HSE06 run on gallium nitride (GaN), Sc atom occupying a Ga lattice site adjacent to the Ga vacancy (remark: Sc_Ga–v_Ga can rearrange into a lower defect) finished: defect magnetic moment μ in the q = -1 state = 2 μB, defect magnetic moment μ in the q = -2 state = 1 μB, defect magnetic moment μ in the q = -3 state = 0 μB
r2SCAN with HSE06 band edges run on PdP2 in C2/c, Si on P's site, in the growth that favours it most finished: E_form (E_F at midgap) = 0.69 eV